{"compound": "short-circuited metal-insulator-metal stack (metal: Mo(110), insulator: wurtzite Al0.67Sc0.33N(0001))", "system": "8 cation planes thick, ordered alloy with zigzag chains of the rarer cation, bcc Mo strained to fit the film, abrupt single-domain model, with Ta in place of the metal of the electrode's first plane at its top interface, polarized toward the top interface, at the interface that the polarization points away from", "method": "r2SCAN+rVV10", "remark": "not checked against measurements", "surface density of contacts between the film's N and the electrode's Mo [per nm²]": 19.3, "shortest distance from a film nitrogen atom to an electrode molybdenum atom [Å]": 2.07, "mean contact distance d(N_film–Mo_electrode) [Å]": 2.32, "surface density of contacts between the film's Al and the electrode's Mo [per nm²]": 13.3, "shortest distance from a film aluminum atom to an electrode molybdenum atom [Å]": 2.66, "mean contact distance d(Al_film–Mo_electrode) [Å]": 2.92}